Formula  Space group  Theory  C<sub>33</sub> [GPa]  C<sub>44</sub> [GPa]  Isotropic Poisson ratio (VRH)  Longitudinal acoustic velocity (polycrystalline average) [km/s]  Aggregate shear-wave velocity V<sub>S</sub> [km/s]  Debye temperature from elastic wave velocities [K]
BaZrV<sub>2</sub>O<sub>8</sub>  P-3m1, #164  BEEF-vdW  83.70  28.09  0.300  5.237  2.798  359.1